Computed values

gaseous MgCp(NHMe)⁺, doublet, cation of: (cyclopentadienyl)(methylamido)magnesium | ωB97X-D3(BJ) | charge on the Mg atom from Hirshfeld population analysis (HPA) 0.68 e | Hirshfeld charge of the cyclopentadienyl ligand -0.05 e | Hirshfeld charge on the methylamido ligand 0.37 e | Mg Hirshfeld spin population 0.03 | cyclopentadienyl ligand spin population from Hirshfeld analysis 0.01 | Hirshfeld spin population on the methylamido ligand 0.96
L12 TaIr3 (space group Pm-3m), r2SCAN structure | r²SCAN + spin-orbit coupling + Boltzmann transport with a constant mean free path (remark: the same calculation in r2SCAN missed its lab check) | ordinary Hall effect (OHE) coefficient at 295 K (weak field, negative for electrons) 0.654 ×10⁻¹⁰ m³/C
methylated a-SiO₂ (SiOCH model) with 2.8 Si-CH₃ and 1.4 OH per nm², reaction Mo(MeCp)(CO)2(NO) → Mo(MeCp)(CO)(NO)* + CO (Mo(MeCp)(CO)2(NO) = dicarbonyl(methylcyclopentadienyl)(nitrosyl)molybdenum), 1.45 nm² cell | HSE06-D3(BJ)//r²SCAN+rVV10 (remark: not checked against measurements; one patch of a glass that a learned potential made; the slab may have a lower form) | E(separated products) − E(separated reactants) 1.04 eV
interstitial N in a stack of orthorhombic Hf0.5Zr0.5O2 between TiN(111) electrodes, 1.4 Å from the electrode's outer plane at interface 1, 6.3×10¹³ per cm² | HSE06 (remark: one site in one model; run without spin) | electrons donated by the defect to the electrode (Bader) -0.96 | nitrogen Bader charge -1.86 e
interstitial H near the interface of SiO2 on the polar faces of 4H-SiC, 1.0 Å into the 4H-SiC from interface 1, the Si face, (0001), of 4H-SiC against SiO2, bonded to 1 C + 1 Si at charge +1, bonded to 3 Si at charge -1 | HISS (remark: one site in one model; its depth differs with its charge; the same calculation in HSE06 missed its lab check) | thermodynamic transition level ε(+1/-1) relative to the 4H-SiC valence band maximum 2.28 eV
clean NiAl(110) surface, reaction MoCl5 → MoCl4* + Cl*, 0.92 nm² cell | r²SCAN+rVV10 (remark: not checked against measurements) | ΔE, separated reactants → adsorbed products, annealed surface -3.84 eV
Mo(110) slab with a p(2×1) array of O adatoms in threefold-coordinated hollows (½ monolayer), C atom (in C6H13S; bonded to 2 H and 2 C; C-C 1.52 to 1.53 Å) of reacted HexSH (split into C6H13S (on Mo) and H (on Mo)), coverage 0.89 per nm² | RPBE ΔSCF on r²SCAN+rVV10 geometries (remark: its lab check passed, but had no case like this; other products may be lower) | binding energy of the C 1s photoemission line (zero at the Fermi level, calibrated using one measured line) 285.02 eV
hydroxylated anatase TiO₂(001) with a terminal OH coverage of 4.7 per nm², in which 3.1 OH per nm² have been replaced by Br, 1.28 nm² cell | r²SCAN+rVV10 | mean net atomic charge (Bader) of added Br with 2 Ti neighbors -0.61 e | average Br-Ti distance for added Br with 2 bonded Ti neighbors 2.637 Å
amorphous HfO2 with 6.7 OH per nm², reaction [C2H5O]* + HfI4 → I* + [C2H5O]HfI3 at a full inhibitor layer of ethanol (bound by EtOH + OH* → C2H5O* + H2O; 5.9 per nm²), 1.19 nm² cell, gas at 10 Pa | transition-state theory on rev-vdW-DF2//r²SCAN+rVV10 (remark: not checked against measurements; from a constrained structure, not a true saddle; in the adsorbed product the ligand only bridges to the surface; one patch of a glass that a learned potential made; the products lie above the transition state; with estimated vibrations) | log10 kr (reverse reaction, kr in s⁻¹) at 250 °C 11.3
gas-phase reaction BH2N(C(CH3)(NCH3))(CH3) → BHN(C(CH3)(NCH3))(CH3) + H | RPBE//PBE0-D3(BJ) (remark: not checked against measurements) | 298 K enthalpy of reaction 334.6 kJ mol⁻¹
titanium at the coincidence-lattice interface of molybdenum (110) with the oxygen-terminated (0001) face of α-quartz SiO₂, one solute atom per 1.19 nm², matched at 17:6 surface cells, rotated by 4.7°, SiO2 strained by -0.9% and -4.3% | r²SCAN (remark: this method missed its lab check; an idealized interface, with no sites tried inside the SiO2; the partner has distorted; the conductor would break within itself first; the fracture surfaces are metastable; the bare oxygen-rich face may have a lower form) | Δ(2γ_int) per solute atom in the Rice-Wang model, solute on the Mo fracture surface (negative = embrittling) 0.84 eV | W_sep(segregated) − W_sep(clean), solute on the Mo free surface 0.11 J m-2
gaseous CrF, name: chromium monofluoride | PBE0-D3(BJ)//ωB97X-D3(BJ) (remark: not checked against measurements) | vertical ionization energy 8.26 eV | adiabatic ionization energy 8.16 eV | electron affinity (vertical) 0.72 eV | adiabatic electron affinity EA_ad 0.73 eV | E(neutral) − E(anion) at the anion's equilibrium geometry 0.77 eV
tantalum metal (Ta) (space group No. 229), migration of a substitutional Si impurity atom into a neighboring V_Ta, 2.86 Å jump with fractional vector 0.5, 0.5, 0.5 | r²SCAN (remark: not checked against measurements) | migration barrier 0.56 eV
β-carborundum, In at the C position (InC), charge +2, 3 unpaired electrons, no free-carrier scattering, 1e20 defects/cm³ | HSE06 (partly with r²SCAN force constants) + T-matrix and Boltzmann transport (remark: the same calculation in r2SCAN missed its lab check on dopants that give free carriers; leaves out scattering by the defect's spin or reorientation; may not be converged in the phonon mesh; from a small supercell, whose images affect the defect strongly) | phonon thermal conductivity at 300 K with the defect's mass mismatch but unchanged force constants 201 W/mK
2H-WSe₂ (P63/mmc) substitutionally doped with nitrogen to 6.7×10²⁰ cm⁻³ (2.08% of the selenium sites), bulk layered crystal, periodic array of neutral dopants, at the undoped r2SCAN+rVV10 lattice, no spin-orbit coupling | TASK on r²SCAN+rVV10 geometries (remark: not checked against measurements; its carriers are neither clearly free nor bound) | CBM shift upon doping, with host-core alignment 0.068 eV | fraction of spectral weight preserved at the conduction band edge 92 % | nitrogen character of the conduction band edge 0.3 % | exchange splitting of the conduction band minimum (minority minus majority spin) 0.011 eV
HF-covered InP(110) (8.2 HF/nm², initially bare), 1.47 nm² cell | r²SCAN+rVV10 (remark: a rebuilt layer, which a real surface needn't reach; from a provisional projection) | mean ICOHP per H–P bond, added H with 1 P neighbours -6.45 eV | ICOBI_avg (H–P) for added H with 1 H–P bonds 0.97
dissociation of adsorbed SiBrI₂ into SiI₂* and Br* on Si-terminated t-MoSi₂(112) (tetragonal) | harmonic transition-state theory on optB88-vdW//rev-vdW-DF2 (remark: the same calculation in rev-vdW-DF2 missed its lab check on barriers; the surface itself rearranges) | lg(k_fwd/s⁻¹) at 200 °C 7.4 | lg(k_fwd/s⁻¹) at 300 °C 8.3 | lg(k_fwd/s⁻¹) at 400 °C 8.9
gaseous GeH3Cl⁺, doublet, cation of: chlorogermane | ωB97X-D3(BJ) | shortest distance from the central germanium atom to a ligand hydrogen atom 1.513 Å | longest Ge–H distance from the central atom to a ligand 1.628 Å | d(Ge–Cl) 2.170 Å | smallest chlorine–germanium–hydrogen angle 71 deg | largest ∠Cl–Ge–H 111 deg | H-Ge-H bond angle (min.) 112 deg
alpha-Al2O3 (space group R-3c), P on O's site, charge -1, C2 symmetry, atom: the defect's P, with 4 Al as neighbours | PBEsol at r²SCAN's lattice | Einstein frequency along the stiffest axis (all other atoms fixed) 632 cm^-1
gas-phase reaction Nb(N(CH3)2)5 → Nb(N(CH3)2)4 + N(CH3)2 | PBE0-D3(BJ) (remark: not checked against measurements) | 298 K enthalpy of reaction 199.0 kJ mol⁻¹ | reaction entropy ΔS at T = 298 K and p = 1 bar 216 J/(mol K)
a-In–Ga–Zn–O with cation ratio In:Ga:Zn = 3:1:2, Ga atom (bonded to 4 O; 3.25 Å from the defect) at an O vacancy (charge +2; the missing O was bonded to 1 In, 1 Ga and 2 Zn; nearest metals Zn at 2.3 Å, In at 2.7 Å, Zn at 2.7 Å, Ga at 2.9 Å and Ga at 3.3 Å) | LAK on r²SCAN geometries (remark: such values missed their lab check; a learned potential made the glass) | ⁷¹Ga quadrupole coupling C_Q (eQV_zz/h) 11.7 MHz
titanium on the hafnium site near the interface of a-HfO₂ on a-SiO₂, 0.4 Å into the amorphous HfO2 from interface 2, at a site bonded to 7 O | HSE06 (remark: one site in one model; a metastable level; the glass itself may hold the carrier; not converged with the cell's size; this method missed its lab check) | (-1/-2) charge transition level above the a-HfO₂ VBM 4.68 eV | trap depth below the conduction band of amorphous HfO₂, -1/-2 transition 0.87 eV | (-1/-2) charge transition level above the a-SiO₂ VBM 5.15 eV | trap depth below the conduction band of amorphous SiO₂, -1/-2 transition 2.32 eV
the aqueous reaction H2O + Te(GeH3)(GeH2OH) → TeH(GeH3) + GeH2(OH)2, undissociated molecules at 1 mol/L in pure water, no explicit solvent | LC-ωPBE-D3(BJ)/SMD//B3LYP-D4 (remark: checked against only a few measurements) | Gibbs free energy change for the reaction at 25 °C 19.8 kJ mol⁻¹
Nb(CH₂)(CH₃) surface species on a NbSi₂(101̄2) slab with silicon termination | RPBE//rev-vdW-DF2 (remark: the same calculation in rev-vdW-DF2 missed its lab check) | energy of formation from Nb(s), CH₄(g) and H₂(g) 1.35 eV